- Sc3GaO, (110) film, about 13 Å thick (on the ordered crystal's own axes), with Bi for the outermost Sc: HSE06 work function φ 4.1 eV